Simulation summary

r2SCAN+U predicts that Ba3Ni2O5 in Cmme has a volume of 17.1 Å³ per atom. r²SCAN predicts that the (10-10) surface of BaAl2O4 in P6322 has a surface energy of 1.35 J/m^2. r2SCAN+rVV10 gives La2ZnNiS5 in P21 a calculated lowest direct bandgap of 0.78 eV. r²SCAN predicts that CoSnSi2 in P4/mbm has a formation energy of 0.05 eV/atom.